C (space group Fd-3m), Ti migration by the interstitial mechanism, path: the lowest for long-range travel, charge 0; PBEsol (remark: the same calculation in r2SCAN missed its lab check); volume of migration, defined as +∂E_m/∂p: 0.0 Å³; ∂E_m/∂ε_biax in the (001) plane, tensile strain positive: -1 meV/%; smallest signed change in migration barrier per unit tensile strain over all orientations, uniaxial stress along [110]: -252 meV/%; max. dE_m/dε over orientations (uniaxial stress ∥ [110], tensile ε > 0): 251 meV/%
hafnium dioxide (space group Pca2₁), O-vacancy-assisted migration of O-site S, path: the lowest for long-range travel along one line, charge +2; HSE06 (remark: a rival form or path lies close; not checked against measurements); volume of migration, defined as +∂E_m/∂p: 5.4 Å³; ∂E_m/∂ε_biax in the (001) plane, tensile strain positive: -198 meV/%; change in migration barrier per unit tensile strain, uniaxial stress along [100]: -95 meV/%
diamond-cubic germanium, migration of the Pd interstitial, path: the lowest for long-range travel, charge 0; PBEsol (remark: the same calculation in r2SCAN missed its lab check); volume of migration, defined as +∂E_m/∂p: -2.2 Å³; rate of change of the diffusion barrier with equibiaxial tensile strain in the (001) plane, lowest value over orientations: 10 meV/%; biaxial strain sensitivity of the activation energy for migration, (001) plane, tension positive, signed maximum over orientations: 13 meV/%; smallest signed change in migration barrier per unit tensile strain over all orientations, uniaxial stress along [110]: -3 meV/%; max. dE_m/dε over orientations (uniaxial stress ∥ [110], tensile ε > 0): 15 meV/%
fcc nickel, Ni-vacancy-assisted migration of Ni-site Pt, path: the lowest for long-range travel; PBEsol (remark: a rival form or path lies close; the same calculation in RPBE missed its lab check); volume of migration, defined as +∂E_m/∂p: 1.0 Å³; rate of change of the diffusion barrier with equibiaxial tensile strain in the (111) plane, lowest value over orientations: -45 meV/%; biaxial strain sensitivity of the activation energy for migration, (111) plane, tension positive, signed maximum over orientations: 4 meV/%; smallest signed change in migration barrier per unit tensile strain over all orientations, uniaxial stress along [100]: -99 meV/%; max. dE_m/dε over orientations (uniaxial stress ∥ [100], tensile ε > 0): 44 meV/%
fcc copper, migration of the F interstitial, path: the lowest for long-range travel; PBEsol (remark: this method missed its lab check); volume of migration, defined as +∂E_m/∂p: 0.0 Å³; rate of change of the diffusion barrier with equibiaxial tensile strain in the (111) plane, lowest value over orientations: -78 meV/%; biaxial strain sensitivity of the activation energy for migration, (111) plane, tension positive, signed maximum over orientations: 25 meV/%; change in migration barrier per unit tensile strain, uniaxial stress along [100]: 0 meV/%
sinoite (disilicon dinitride oxide), migration of the Ti interstitial, path: the lowest for long-range travel along one line, charge +2; HSE06 (remark: a rival form or path lies close; not checked against measurements); volume of migration, defined as +∂E_m/∂p: 6.5 Å³
MnP-type nickel monosilicide, Ni-vacancy-assisted migration of Ni-site Zr, path: the lowest for long-range travel along one line; RPBE (remark: a rival form or path lies close; not checked against measurements); volume of migration, defined as +∂E_m/∂p: 7.2 Å³; ∂E_m/∂ε_biax in the (001) plane, tensile strain positive: -159 meV/%; change in migration barrier per unit tensile strain, uniaxial stress along [100]: -131 meV/%
diamond cubic silicon, migration of the Ti interstitial, path: the lowest for long-range travel, charge 0; r2SCAN (remark: an unconfirmed saddle; this method missed its lab check); volume of migration, defined as +∂E_m/∂p: 10.2 Å³; rate of change of the diffusion barrier with equibiaxial tensile strain in the (001) plane, lowest value over orientations: -96 meV/%; biaxial strain sensitivity of the activation energy for migration, (001) plane, tension positive, signed maximum over orientations: -41 meV/%; smallest signed change in migration barrier per unit tensile strain over all orientations, uniaxial stress along [110]: -103 meV/%; max. dE_m/dε over orientations (uniaxial stress ∥ [110], tensile ε > 0): 12 meV/%
anatase titania (space group I4₁/amd), migration of the H interstitial, path: the lowest for long-range travel within one plane, charge +1; HSE06 (remark: a rival form or path lies close; not checked against measurements); volume of migration, defined as +∂E_m/∂p: 0.9 Å³; ∂E_m/∂ε_biax in the (001) plane, tensile strain positive: -25 meV/%; smallest signed change in migration barrier per unit tensile strain over all orientations, uniaxial stress along [100]: -26 meV/%; max. dE_m/dε over orientations (uniaxial stress ∥ [100], tensile ε > 0): 5 meV/%
cuprite dicopper oxide, migration of the Sn interstitial, path: the lowest for long-range travel, charge +2; PBEsol (remark: a rival form or path lies close; not checked against measurements); volume of migration, defined as +∂E_m/∂p: -9.2 Å³; rate of change of the diffusion barrier with equibiaxial tensile strain in the (001) plane, lowest value over orientations: -56 meV/%; biaxial strain sensitivity of the activation energy for migration, (001) plane, tension positive, signed maximum over orientations: 64 meV/%; smallest signed change in migration barrier per unit tensile strain over all orientations, uniaxial stress along [110]: -68 meV/%; max. dE_m/dε over orientations (uniaxial stress ∥ [110], tensile ε > 0): 51 meV/%
zinc-blende indium(III) phosphide (space group F4̄3m), In-vacancy-assisted migration of In-site Ge, path: the lowest for long-range travel, charge -2; r2SCAN (remark: this method missed its lab check); volume of migration, defined as +∂E_m/∂p: 0.2 Å³; rate of change of the diffusion barrier with equibiaxial tensile strain in the (001) plane, lowest value over orientations: -56 meV/%; biaxial strain sensitivity of the activation energy for migration, (001) plane, tension positive, signed maximum over orientations: 110 meV/%; smallest signed change in migration barrier per unit tensile strain over all orientations, uniaxial stress along [110]: -34 meV/%; max. dE_m/dε over orientations (uniaxial stress ∥ [110], tensile ε > 0): 64 meV/%
Nb (space group Im-3m), C migration by the interstitial mechanism, path: the lowest for long-range travel; r2SCAN (remark: an unconfirmed saddle; the same calculation in PBEsol missed its lab check); volume of migration, defined as +∂E_m/∂p: 0.9 Å³; rate of change of the diffusion barrier with equibiaxial tensile strain in the (110) plane, lowest value over orientations: -40 meV/%; biaxial strain sensitivity of the activation energy for migration, (110) plane, tension positive, signed maximum over orientations: 66 meV/%; smallest signed change in migration barrier per unit tensile strain over all orientations, uniaxial stress along [100]: -40 meV/%; max. dE_m/dε over orientations (uniaxial stress ∥ [100], tensile ε > 0): 72 meV/%
wurtzite gallium(III) nitride, migration of the Al interstitial, path: the lowest for long-range travel within one plane, charge +1; r2SCAN (remark: a rival form or path lies close; not checked against measurements); volume of migration, defined as +∂E_m/∂p: 0.5 Å³; ∂E_m/∂ε_biax in the (001) plane, tensile strain positive: -71 meV/%; smallest signed change in migration barrier per unit tensile strain over all orientations, uniaxial stress along [100]: -78 meV/%; max. dE_m/dε over orientations (uniaxial stress ∥ [100], tensile ε > 0): 32 meV/%
hcp ruthenium metal (space group P6₃/mmc), Ru-vacancy-assisted migration of Ru-site vanadium, path: the lowest for long-range travel; r2SCAN (remark: a rival form or path lies close; the same calculation in PBEsol missed its lab check); volume of migration, defined as +∂E_m/∂p: 2.1 Å³; ∂E_m/∂ε_biax in the (001) plane, tensile strain positive: -69 meV/%; smallest signed change in migration barrier per unit tensile strain over all orientations, uniaxial stress along [100]: -59 meV/%; max. dE_m/dε over orientations (uniaxial stress ∥ [100], tensile ε > 0): 19 meV/%
bromellite (beryllia), migration of the H interstitial, path: the lowest for long-range travel within one plane, charge +1; HSE06 (remark: a rival form or path lies close; not checked against measurements); volume of migration, defined as +∂E_m/∂p: -1.6 Å³; ∂E_m/∂ε_biax in the (001) plane, tensile strain positive: 28 meV/%; smallest signed change in migration barrier per unit tensile strain over all orientations, uniaxial stress along [100]: -10 meV/%; max. dE_m/dε over orientations (uniaxial stress ∥ [100], tensile ε > 0): 52 meV/%
monoclinic gallia, migration of the Fe interstitial, path: the lowest for long-range travel along one line, charge +3; PBEsol (remark: a rival form or path lies close; not checked against measurements); volume of migration, defined as +∂E_m/∂p: -1.1 Å³